reaction Rh(CH2CHCHCH2)(Cp)* → Rh(cyclo[CCHCHCHCH])(CH2CHCHCH2)* + H* on Rh(211) precovered with 7.9 O per nm², supercell area of 1.78 nm² by r²SCAN+rVV10//rev-vdW-DF2 (remark: the same calculation in rev-vdW-DF2 missed its lab check on clean surfaces' barriers; the surface itself rearranges; the layer rearranges into a higher form than its reference, and a lower one may exist; the slab's lower magnetic state isn't used) → activation barrier from the adsorbed reactant 0.75 eV, energy of the transition state relative to the gas-phase reactant -1.57 eV, energy of the transition state less that on the clean surface, both relative to the gas 2.30 eV
4H-SiC, Mg_{Si}–S_{C}, 4H polytype, charge +1, spin 1/2, on the quasi-cubic site of C and the quasi-cubic site of Si, about C1 symmetry, nucleus: C with 4 Si at 1.88 to 1.90 Å, 2.84 Å from the atom with the most spin by HSE06 → principal ¹³C hyperfine value (smallest in size) 1.45 MHz, principal ¹³C hyperfine value (middle in size) 1.53 MHz, principal ¹³C hyperfine value (largest in size) 32.5 MHz, core-polarization part of the isotropic ¹³C hyperfine coupling -11.7 MHz
ZrC (No. 225), stretched along [100], otherwise unconstrained by r²SCAN (remark: past the first instability in r2SCAN) → true tensile stress (at 25% tensile strain) 30.1 GPa, true tensile stress (at 27.5% tensile strain) 29.4 GPa
amorphous oxide with a metal composition of In:Ga:Zn = 10:1:1, Zn atom (bonded to 4 O; to 5 O without the defect; 2.91 Å from the defect) at interstitial H (charge -1; as H on metal; nearest metals In at 1.9 Å, In at 2.2 Å, Ga at 2.9 Å, Zn at 2.9 Å and In at 3.1 Å) by HSE06 on r²SCAN geometries (remark: such values missed their lab check; a learned potential made the glass; usually not the lowest form at this charge) → quadrupole coupling C_Q of ⁶⁷Zn 34.4 MHz
Mg-W co-doped Pbcn Hf0.5Zr0.5O2 (6.25 cat.% Mg, 6.25 cat.% W), zero stress, one Hf14Zr14Mg2W2O64 special quasirandom structure (SQS) by r²SCAN+rVV10 → effective coordination number of W 5.6, mean bond length of W 1.908 Å, effective coordination number of O 2.8, mean bond length of O 2.064 Å
Σ7(321)[-111] symmetric tilt GB of CsCl-type NiAl with Cu replacing Ni, number of solute atoms per unit GB area = 1.09 nm⁻² by r²SCAN → shortest Cu-Al distance 2.42 Å, shortest Cu-Ni distance 2.58 Å, Bader charge of the Cu solute -1.01 e, expansion normal to the boundary, relative to the clean one 0.04 Å
gas-phase dissociative ionization e⁻ + AlCl2(OSiMe3) → AlCl2⁺ + OSiMe3 + 2 e⁻ by CCSD(T)//ωB97X-D3(BJ) (remark: not checked against measurements) → thermochemical threshold energy at 0 K 13.66 eV
amorphous In-Ga-Zn oxide (In:Ga:Zn = 3:2:1), O atom (bonded to 2 In and 1 Ga; 3.76 Å from the defect) at interstitial H (charge +1; as a hydroxyl; nearest metals Zn at 2.3 Å, In at 2.4 Å, In at 2.6 Å, In at 2.7 Å and In at 3.5 Å) by r²SCAN (remark: not checked against measurements; a learned potential made the glass; without the cell's charged background, about 0.2 eV higher per unit of positive charge; with the core hole its sign may differ) → initial-state O 1s binding-energy shift (relative to its element's mean in the defect-free film) 0.17 eV, initial-state O 1s binding-energy shift (relative to the same atom without the defect) 0.13 eV
Ge(100)-(2×1), with one H on each dimer atom, reaction Ge-H* + Ta(NMe2)5 → Ge-NMe2* + TaH(NMe2)4 (ligand's swap with surface hydrogen), 1.28 nm² cell by RPBE//r²SCAN+rVV10 (remark: not checked against measurements) → adsorption energy before reaction (negative if bound) 0.71 eV, reaction energy (from the separated reactants to the separated products) 0.43 eV, reaction energy (from the separated reactants to the adsorbed products, before desorption) 1.02 eV, desorption energy of the gaseous product -0.59 eV
Si-Si bond cleavage in SiF3-SiH2PH2 by HF2⁻ in aqueous solution (P-doped Si cluster model), 3 additional explicit H₂O, etchant at 1 mol L⁻¹, associative reaction path by ωB97M-V/C-PCM//B3LYP-D4 (remark: this method missed its lab check; in ωB97M-V/SMD it lies below a neighboring minimum, so is no barrier from that side) → Gibbs energy of the fourth transition state relative to the separated reactants (2 H transfers, 25 °C) 21.4 kJ/mol
bare Ta(110), ordered monolayer of the carboxylic acid C12H24O3 (R-COOH → RCOO* + ½ H2, R = 11-hydroxyundecyl) by optB88-vdW on rev-vdW-DF2 geometries (remark: this kind of calculation missed its lab check; at one density or more, a carboxylate has bent over, and binds through its carbon too) → packing density with the lowest energy per molecule (out of 3.72, 4.35 and 5.21) 3.72 molecules/nm²
oxygen-vacancy–selenium complex near the interface of an amorphous SiO2 film on amorphous InGaZnO4, 0.8 angstroms inside the InGaZnO4 (amorphous) from interface 1 by HSE06 (remark: one site in one model; a lower structure may be missing; not checked against measurements) → binding energy (positive if bound) relative to a free Se atom (charge +2 before and after) 1.27 eV, binding energy (positive if bound) relative to a free Se atom (Fermi level at the CBM of amorphous InGaZnO4) 2.62 eV
SiHCl2 on CoSi(100) (Co/Si termination) precovered by N,N′-dimethylacetamidinate at 3.2 per nm², 1.56 nm² cell, Me-amd: N,N'-dimethylacetamidinate by r²SCAN+rVV10//rev-vdW-DF2 (remark: the same calculation in rev-vdW-DF2 missed its lab check on clean surfaces; the layer has a lower arrangement that the search missed; the slab's lower magnetic state isn't used; the clean surface's cell may differ in width) → change in adsorption energy from the clean surface (positive if weaker) 1.00 eV
amorphous In-Ga-O with In:Ga = 1:2, O atom (bonded to 1 In and 2 Ga; 2.40 Å from the defect) at an O vacancy with one H 4.3 Å away (charge +1; as H on metal; the missing O was bonded to 1 In and 2 Ga; the metals nearest to the vacant site are Ga at 1.9 Å, In at 2.0 Å, Ga at 2.3 Å, In at 2.9 Å and Ga at 3.5 Å) by r²SCAN (remark: such values missed their lab check; a learned potential made the glass) → quadrupole coupling C_Q of ¹⁷O 4.71 MHz, field-gradient asymmetry η 0.55
cleavage of the Sn-O bond of a Sn(OH)3-OIn(OH)2(H2O) model cluster (oxide of In, Ga, Zn or Sn, e.g. IGZO, ITO) by HF in water, 3 additional explicit waters, etchant concentration 1 mol/L, via initial coordination of the entering group to the metal by ωB97M-V/SMD//B3LYP-D4 (remark: this method missed its lab check; the change with temperature is unreliable; the metal has fewer neighbors than in many solids, so may react far more easily than its film; the metal may hold too few waters; ωB97M-V's barriers on metals are below measured ones; forms with a further bridge, which can be much lower, were left out) → Gibbs energy barrier at 80 °C (largest rise from the reactants or any minimum reached first) 54.3 kJ/mol, log10 of the Eyring rate per bond in s⁻¹ (80 °C, 1 mol/L of etchant) 4.8
In DB (neighbors: 2 As, 1 O) near the Al2O3/InAs(001) interface (In-terminated InAs), 0.7 Å into the InAs from interface 2, the lower cation-terminated (001) face of InAs against Al2O3, total charge +1, reaction: In-H → bare In + H in a nearby bond by r²SCAN (remark: one path at one site in one model; may include a change elsewhere in the stack; not checked against measurements) → reverse barrier 1.04 eV
aqueous-phase deprotonation step [Hf(C2H4NO2)2(OH)2(H2O)] → [Hf(C2H4NO2)2(OH)3]⁻ + H⁺, ligand, in any protonation state: glycinate by LC-ωPBE-D3(BJ)/SMD//B3LYP-D4 with no outer waters and a literature proton hydration energy (remark: the same calculation in ωB97M-V/SMD missed its lab check; the method's mean absolute error on like measurements is 4.1 log units) → pKa at 25 °C 7.2
Si2Cl6 on a free-standing WS2 monolayer, molecular adsorbate, areal density 0.72 nm⁻² by r²SCAN+rVV10 → deformation energy of the surface 0.00 eV, deformation energy of the adsorbate 0.07 eV, interaction energy of the deformed adsorbate and surface -0.54 eV, nonlocal dispersion term of the adsorption energy -0.44 eV
(111)-oriented Si with 100% of its top-layer atoms carrying one CH3 apiece, etch step (*Si)3Si(CH3) + HBr(g) → (*Si)2SiBr(CH3) + *SiH (HBr breaking the Si-Si back bond), cell area 1.15 nm² by r²SCAN+rVV10 (remark: its k-points omit Γ, so the gap may be too wide) → highest occupied level of the slab (before the step, relative to vacuum) -4.10 eV, lowest unoccupied level of the slab (before the step, relative to vacuum) -2.71 eV, highest occupied level of the slab (after the step, with any gaseous product gone, relative to vacuum) -4.35 eV, lowest unoccupied level of the slab (after the step, with any gaseous product gone, relative to vacuum) -2.91 eV
hydrogen-terminated InN(0001) surface, reaction H* + H* → H2(g) (recombinative desorption) at two neighbouring top atoms (In-H and In-H), 0.75 ML H coverage, 1.30 nm² surface cell by r²SCAN+rVV10 → H-H distance at the transition state (a bond that the reaction forms) 0.93 Å, In-H distance at the transition state (a bond that the reaction breaks, shorter of two) 2.02 Å, In-H distance at the transition state (a bond that the reaction breaks, longer of two) 2.07 Å, lower bound on the transition state's imaginary frequency 489 cm-1
zincblende AlP, point defect B_{P} by r²SCAN (remark: the spin is unsure) → unpaired electrons (charge +1) 1, local moment on the B atom (charge +1, in its PAW sphere) 0.24 μB
GaSb (F-43m), S on Sb's site at the Ga core of the 90° Shockley partial, Burgers vector 1/6⟨112⟩, line along ⟨110⟩, glide plane (111), core structure: glide set, with the double-period reconstruction, one defect per 17.3 Å of line by HSE06 on r²SCAN geometries (remark: not checked against measurements; an electronic state is unsure) → most stable charge state (at the core, Fermi level at mid-gap) 1 e, most stable charge state (in the bulk, Fermi level at mid-gap) 1 e
amorphous In-Zn-O with In:Zn = 2:1, In atom (bonded to 6 O; 2.81 Å from the defect) at an O vacancy holding two H (charge +2; as one H on metal and a hydroxyl; the missing O was bonded to 1 In and 2 Zn; nearest metals Zn at 1.7 Å, In at 2.1 Å, Zn at 2.5 Å, In at 3.4 Å and In at 3.5 Å) by HSE06 on r²SCAN geometries (remark: such values missed their lab check, which had only other elements; a learned potential made the glass) → quadrupole coupling C_Q of ¹¹⁵In 178 MHz
P-4m2 phase of InAlP2 with magnesium substituted for 3.12% of its aluminum atoms (3.4×10²⁰ dopants per cm³), ordered alloy supercell, periodic charge-neutral doping, pristine r2SCAN lattice constants, SOC not included by LAK on r²SCAN geometries (remark: not checked against measurements) → shift of the valence band edge on doping (aligned at the host's cores) 0.038 eV, spectral weight kept by the valence band edge 96 %, share of the valence band edge on Mg 0.2 %, shift of the conduction band edge on doping (aligned at the host's cores) 0.024 eV, spectral weight kept by the conduction band edge 99 %, share of the conduction band edge on Mg 0.1 %